| Compound | Space group | Case | Theory | Remark | Result |
|---|---|---|---|---|---|
| Si(100)-(2×1), with one H on each dimer atom, after adding 5.1 HF per nm² | - | one impact of a neutral 25 eV Ar atom, polar angle 0°, aim 0.1 Å from highest Si, trajectory clearing an H at 1.0 Å above the top by 1.17 Å and an H at 0.5 Å above the top by 1.29 Å, T_slab = 0 K | r2SCAN molecular dynamics | one trajectory, not a mean | kinetic energy of the atoms that stay (at the run's end, after 406 fs) 7.37 eV; gain in potential energy (at the run's end, after 406 fs) 10.89 eV; energy carried off by the damping that stands for the surrounding solid (at the run's end, after 406 fs) 6.62 eV |
| C2 adsorbed on the (100) facet of NiAl with Al as the terminating layer | - | - | optB88-vdW//rev-vdW-DF2 | the same calculation in rev-vdW-DF2 missed its lab check | formation energy (against CH4(g) and H2(g)) 3.01 eV |
| elementary step Mo(C6H6)(CO)3* → Mo(CO)3* + C6H6* over Mo(110) in the presence of 9.1 preadsorbed NH species per nm² | - | lateral cell area: 1.75 nm² | RPBE//rev-vdW-DF2 | counts from the reactant's rearranged layer; the top may be too high, as its layer is in a higher form than the reactant's; only an estimate, as no saddle converged; the clean surface's value is doubtful | energy of the transition state less that on the clean surface, both relative to the gas 2.73 eV |
| A-type La2O3 | - | N_O–Ge_La center, charge +3, spin 1/2, on the O site with 4 La at a mean 2.39 Å, about C1 symmetry, nucleus: La with 7 O at 2.39 to 2.75 Å, 5.37 Å from the atom with the most spin | DD-PBE0 on HSE06 geometries | the isotropic part lacks core polarization | isotropic ¹³⁹La hyperfine coupling a 6.09 MHz; axial ¹³⁹La hyperfine coupling b (A∥ = a + 2b) 1.64 MHz |
| 4H-SiC | - | pair made of a substitutional vanadium impurity at the Si site and a Si-on-C antisite, 4H polytype, charge +2, spin 1/2, on the hexagonal site of C and the hexagonal site of Si, about Cs symmetry, nucleus: C with 4 Si at 1.84 to 1.89 Å, 3.68 Å from the atom with the most spin, mean of 2 alike | r2SCAN on HSE06 geometries | - | net spin on the atom (in its Voronoi cell) 0.005 electrons |
| monoclinic HfO2 | P21/c, monoclinic | H_i–Vac_Hf center, spin state with total moment 1 μB for defect charge 0 and 0 μB for defect charge -1 | HSE06 hybrid DFT | such energies were too low in their lab check | vertical emission energy if radiative (electron capture at charge 0) 2.37 eV; vertical photoionization energy (electron release from charge -1) 5.39 eV |
| pristine (111) facet of Rh | - | ordered monolayer of the thiol C12H10S (R-SH → RS* + ½ H2, R = biphenyl-4-yl), grafting density 4.02 molecules/nm², 2 per simulation cell | r2SCAN+rVV10 on rev-vdW-DF2 geometries | this kind of calculation missed its lab check; such changes were mostly too negative | change in work function on coating -1.76 eV |
| pristine tantalum (110) substrate | - | surface Ta atom (bonded to H and 10 Ta; level with the adsorbate-free surface's top heavy atom) beside reacted SiMe2(NMe2)2 (split into C4H12NSi (on Ta), C2H5N (on Ta) and H (on Ta)), coverage 0.81 × 10¹⁴ cm⁻² | r2SCAN+rVV10 | other products may be lower | bond length Ta-H 1.97 Å; shortest bond length Ta-Ta 2.79 Å; longest bond length Ta-Ta 3.29 Å |
| aqueous conversion of [CrO3(H3PO4)] (tetrahedral, singlet, ligand bound by 1 phosphoryl O, protonated at phosphoryl O ×3) to [CrO2(H2PO4)(OH)] (tetrahedral, singlet, ligand bound by 1 phosphoryl O, protonated at phosphoryl O ×2) | - | balanced by liquid water; ligand, in any protonation state: phosphate | PBE0-D3(BJ)/SMD//B3LYP-D4 with no outer waters | not checked against measurements | standard Gibbs energy change at 25 °C 7.3 kJ/mol |
| freestanding (0001)-oriented film of wurtzite GaN (P63mc, 10 cation layers thick) | - | p(2×2), 1 extra N³⁻ on the + face and 1 N³⁻ vacancies on the − face per 35 Å² cell | r2SCAN+rVV10 | not checked against measurements | effective coordination number in cation layer 7 (counted from the polarization's positive face) 4.0; effective coordination number in cation layer 8 (counted from the polarization's positive face) 4.0; effective coordination number in cation layer 9 (counted from the polarization's positive face) 4.0; effective coordination number in cation layer 10 (counted from the polarization's positive face) 3.1 |
| AlH(CH3) adsorbed on Al/Ir-terminated IrAl(110) precovered with 7.8 Cl per nm² | - | 1.02 nm² cell | RPBE//rev-vdW-DF2 | the same calculation in rev-vdW-DF2 missed its lab check on clean surfaces; the layer rearranges into a higher form than its reference, and a lower one may exist | formation energy (against Al(s) and CH4(g)) -0.92 eV |
| SrO-terminated, hydroxylated and reconstructed tetragonal SrTiO3(001) surface with two-Sr-bridging OH and lattice OH, after exchanging 5.0 OH per nm² for Cl | - | A = 1.21 nm² per surface cell | HSE06//r2SCAN+rVV10 | a rebuilt layer, which a real surface needn't reach | shift of the vacuum level from the unmodified surface (against the potential deep in the slab) 1.77 eV |
| CuAl2 | I4/mcm, tetragonal | cleavage along the (001) plane, C16 type, Cu and Al terminations, interplanar spacing at the cut 1.20 Å | r2SCAN meta-GGA | not checked against measurements | relaxed work of separation (both faces together, in the 1×1 cell) 2.85 J/m²; rigid work of separation (both faces together, unrelaxed) 3.19 J/m²; peak traction (in rigid separation) 19.0 GPa; opening at the peak traction 0.52 Å; rigid work of separation per broken bond 0.32 eV |
| NH4⁺-assisted cleavage by F⁻ of the Si–Ge bond in a SiH3-GeH3 cluster representing SiGe in water | - | associative mechanism, 3 additional explicit waters, preformed etchant complex at 1 mol/L | ωB97M-V/SMD//B3LYP-D4 | this method missed its lab check; no saddle was found, so a constrained structure stands in for it | electronic energy of the second transition state relative to the separated reactants (Si-Ge breaks) 21.3 kJ/mol; electronic energy of the third transition state relative to the separated reactants (Si-O forms) 21.9 kJ/mol |
| a-HfO2-coated a-In3GaZn2O8 | - | Hf atom (bonded to 6 O at 1.95 to 2.42 Å; 2.2 Å from the defect's centre; 5.0 Å into the amorphous HfO2 from the other interface) at an O vacancy (charge +2; 5.5 Å into the amorphous HfO2 from the interface) in a stack | HSE06 hybrid DFT | one small model of the interface; includes a wider rearrangement of the stack; atoms move off their sites | intrinsic-atomic-orbital (IAO) charge of Hf (ground state) 1.54 e |
| amorphous indium gallium zinc oxide with an atomic ratio of In:Ga:Zn = 3:1:2 | - | Ga atom (neighbours O at 1.83, 1.87, 2.00 and 2.11 Å; H at 1.71 Å; nearest metal In at 2.87 Å; 1.71 Å from the defect) at an O vacancy holding one H (charge +1; as H on metal; the missing O was bonded to 3 In and 1 Ga; nearest metals Ga at 1.9 Å, In at 2.2 Å, In at 2.3 Å, In at 2.7 Å and Zn at 3.0 Å) | LAK ΔSCF on r2SCAN geometries | not checked against measurements; a learned potential made the glass; without the cell's charged background, about 0.2 eV higher per unit of positive charge | core-level Ga 2p binding-energy shift (relative to its element's mean in the defect-free film) 0.03 eV |
| gaseous TaF4(NiPr2)⁺ | - | doublet, cation of: (diisopropylamido)tetrafluorotantalum | ωB97X-D3(BJ) | the ion is at best metastable | highest Hirshfeld spin population on one F atom 0.02; Hirshfeld spin population on the diisopropylamido ligand 0.94 |
| phosphorus diffusion from below toward the Pd(111) surface | - | θ_P = 1.7 nm⁻², IS: lowest subsurface minimum at depth ≤ 2.15 Å, FS: lowest on-surface minimum | RPBE + harmonic transition-state theory on rescaled rev-vdW-DF2 geometries and vibrations | not checked against measurements | log10 of the rate constant in s⁻¹ (200 °C) 0.1; log10 of the rate constant in s⁻¹ (300 °C) 2.3; log10 of the rate constant in s⁻¹ (400 °C) 3.9 |
| Ge(111) terminated with 1 ML Cl (one per top Ge atom) and carrying an extra 3.2 Cl/nm² | - | A = 1.25 nm² per surface cell | HSE06//r2SCAN+rVV10 | a rebuilt layer, which a real surface needn't reach; r2SCAN+rVV10 missed its lab check on level shifts | shift of the vacuum level from the unmodified surface (against the potential deep in the slab) 0.28 eV |
| O-precovered Ru(0001) (0.25 ML, hcp sites, 2×2) | - | C atom (in C8H20N2Si; bonded to 3 H and C; C-C 1.53 Å; one of 5 alike) of reacted SiH2(NHtBu)2 (split into C8H20N2Si (on O and Ru) and 2 × H (on Ru)), coverage 0.57 × 10¹⁴ cm⁻² | PBEsol ΔSCF on r2SCAN+rVV10 geometries | not checked against measurements; other products may be lower | core-level C 1s binding-energy shift (relative to C bonded to 3 H and C in gaseous SiH2(NHtBu)2, after adding the adsorbate-free surface's work function) -0.38 eV |
| monoclinic ZrO2 | P21/c, monoclinic | Mg_Zr–Hf_Zr center, charge -1, spin 1/2, about C1 symmetry, nucleus: Hf with 7 O at 2.05 to 2.23 Å, part of the defect, 2.23 Å from the atom with the most spin | r2SCAN on HSE06 geometries | this charge is never the stable one; the isotropic part lacks core polarization | isotropic ¹⁷⁷Hf hyperfine coupling a -16.8 MHz; axial ¹⁷⁷Hf hyperfine coupling b (A∥ = a + 2b) -0.69 MHz |
| a-GaZnO (Ga:Zn = 1:5) | - | Zn atom (bonded to 4 O; 3.73 Å from the defect) at an O vacancy holding one H (charge -1; as H on metal; the missing O was bonded to 4 Zn; nearest metals Zn at 1.6 Å, Zn at 1.7 Å, Zn at 1.7 Å, Zn at 2.2 Å and Zn at 3.5 Å) | LAK on r2SCAN geometries | such values missed their lab check; a learned potential made the glass; metals trap two of the electrons, and in HSE06 such forms are almost never as stable as charge +1 | quadrupole coupling C_Q of ⁶⁷Zn 17.4 MHz |
| Ti(CH3)Cl3 + AlI3 → Ti(CH3)Cl2I + AlClI2 (gas-phase ligand exchange) | - | - | collision-limit rate theory on PW6B95-D3(BJ)//ωB97X-D3(BJ) | not checked against measurements; no saddle was found, and the real rate may be far lower | log10 of an upper bound on the rate constant in cm³ molecule⁻¹ s⁻¹ (100 °C, high-pressure limit) -9.8; log10 of an upper bound on the rate constant in cm³ molecule⁻¹ s⁻¹ (200 °C, high-pressure limit) -9.7; log10 of an upper bound on the rate constant in cm³ molecule⁻¹ s⁻¹ (300 °C, high-pressure limit) -9.7; log10 of an upper bound on the rate constant in cm³ molecule⁻¹ s⁻¹ (400 °C, high-pressure limit) -9.6 |
| beta-Ga2O3 | C2/m | S on O's site next to Zn on Ga's site, charge +1, on the O site with 3 Ga at 1.84 to 1.94 Å and the Ga site with 6 O at 1.94 to 2.07 Å, atom: Zn with 5 O at 1.96 to 2.14 Å and 1 S at 2.65 Å, part of the defect | HSE06 ΔSCF on r2SCAN geometries | such values missed their lab check, which had only other elements | core-level Zn 2p binding-energy shift (relative to Zn on Ga's site at charge -1) 1.13 eV |